We ran DFT-r2SCAN on CaCuAs2 (space group Pnma) and found that its rigidity modulus is 28 GPa and its elastic modulus (E) is 73 GPa.

We ran DFT-r2SCAN on SrCaYBiO6 (space group P-1) and found that its rigidity modulus is 68 GPa and its elastic modulus (E) is 175 GPa.

We ran DFT-r2SCAN on rhombohedral Cd₄S₃Se (space group R3m, #160) and found that its rigidity modulus is 17 GPa and its elastic modulus (E) is 45 GPa.

When monoclinic BaO₆Sr₅ (space group C2/m, #12) is calculated with r²SCAN+rVV10, the rigidity modulus is 56 GPa and the elastic modulus (E) is 139 GPa.

When FeVO4 (space group Cmcm) is calculated with DFT-r2SCAN, the rigidity modulus is 56 GPa and the elastic modulus (E) is 141 GPa.

When ScSI (space group Pmmn) is calculated with r²SCAN+rVV10, the rigidity modulus is 19 GPa and the elastic modulus (E) is 46 GPa.

When tetragonal Ce₂Sb₄Zn (space group P4̄m2, #115) is calculated with DFT-r2SCAN, the rigidity modulus is 33 GPa and the elastic modulus (E) is 83 GPa.

We ran DFT-r2SCAN on Sc7Si2Te2 (space group Imm2) and found that its rigidity modulus is 43 GPa and its elastic modulus (E) is 109 GPa.